We ran r²SCAN on the neutral Ge vacancy in tetragonal Cr₂GeO₆ (space group P4₂/mnm) and found that its change in total supercell magnetisation on introducing a vacancy is -4 μB.
When the neutral Ag vacancy in orthorhombic AgPTe (space group Pnma) is calculated with r²SCAN, the change in total supercell magnetisation on introducing a vacancy is 0.00 μB.
When the neutral Ag vacancy in tetragonal Y₅AgTe₄ (space group I4/m) is calculated with r2SCAN+rVV10, the change in total supercell magnetisation on introducing a vacancy is 0.00 μB.
When the neutral Te vacancy in rhombohedral TbCu₃Te₃ (space group R-3) is calculated with r2SCAN+rVV10 (remark: 4f moments left out), the change in total supercell magnetisation on introducing a vacancy is 0.00 μB.
When the neutral N vacancy in orthorhombic HfZr₄N₆ (space group Cmcm) is calculated with r²SCAN, the change in total supercell magnetisation on introducing a vacancy is 0.00 μB.
When the neutral Se vacancy in monoclinic Ag₂ZnSnSeS₃ (space group Cm) is calculated with r2SCANh, the change in total supercell magnetisation on introducing a vacancy is 0.00 μB.
When the neutral Se vacancy in tetragonal ordered Cd₀.₂Zn₀.₈Se (space group I-4) is calculated with r2SCAN+rVV10, the change in total supercell magnetisation on introducing a vacancy is 0.00 μB.
We ran r²SCAN on a neutral N vacancy in UHf2N4 (space group Cmcm) and found that its change in total supercell magnetisation on introducing a vacancy is 0.98 μB.
When the neutral O vacancy in rhombohedral La₄Ti₃O₁₂ (space group R-3) is calculated with r²SCAN, the change in total supercell magnetisation on introducing a vacancy is 0.00 μB.
We ran r²SCAN on the neutral Mn vacancy in trigonal MnCo₂Ga₃ (space group P-3m1) and found that its change in total supercell magnetisation on introducing a vacancy is -5.34 μB.
We ran r²SCAN on the neutral S vacancy in orthorhombic Cu₂CdSnTe₂S₂ (space group Fmm2) and found that its change in total supercell magnetisation on introducing a vacancy is 0.00 μB.
When a neutral O vacancy in Ti9C2O4 (space group P-3c1) is calculated with r²SCAN, the change in total supercell magnetisation on introducing a vacancy is 0.00 μB.
We ran r2SCAN+rVV10 on the neutral O vacancy in lead-tin yellow type I (Pb₂SnO₄) (space group P4₂/mbc) and found that its change in total supercell magnetisation on introducing a vacancy is 0.00 μB.
When the neutral Se vacancy in cubic Na₂Sn₂Se₃ (space group I2₁3) is calculated with r2SCAN+rVV10, the change in total supercell magnetisation on introducing a vacancy is 0.00 μB.
We ran r2SCAN+rVV10 on the neutral O vacancy in trigonal Tl₆Si₂O₇ (space group P-3) and found that its change in total supercell magnetisation on introducing a vacancy is 0.00 μB.
When the neutral N vacancy in hexagonal Ba₃SnN (space group P6₃/mmc) is calculated with r²SCAN, the change in total supercell magnetisation on introducing a vacancy is -4.83 μB.
We ran r²SCAN on the neutral O vacancy in α-CuGaO₂ and found that its change in total supercell magnetisation on introducing a vacancy is 0.00 μB.
When the neutral Si vacancy in rhombohedral SbSiTe₃ (space group R-3) is calculated with r2SCAN+rVV10, the change in total supercell magnetisation on introducing a vacancy is 0.00 μB.
We ran r²SCAN on the neutral Pt vacancy in rhombohedral Mg₂Pt₃Si (space group R-3m) and found that its change in total supercell magnetisation on introducing a vacancy is 0.00 μB.
When a neutral O vacancy in CaY2Ge4O12 (space group Cmme) is calculated with HSE, the change in total supercell magnetisation on introducing a vacancy is 0.00 μB.
When the neutral Cu vacancy in monoclinic YCuTeSe (space group P2₁/c) is calculated with r2SCAN+rVV10, the change in total supercell magnetisation on introducing a vacancy is 0.00 μB.
When the neutral Ni vacancy in orthorhombic Fe₃Ni₃Pt₂ (space group Pmmm) is calculated with r²SCAN, the change in total supercell magnetisation on introducing a vacancy is -0.52 μB.
We ran r²SCAN on the neutral Hf vacancy in tetragonal HfOS (space group P4/nmm) and found that its change in total supercell magnetisation on introducing a vacancy is 0.00 μB.
When a neutral Cu vacancy in AgCu2AsTe4 (space group I-42m) is calculated with r²SCAN, the change in total supercell magnetisation on introducing a vacancy is 0.00 μB.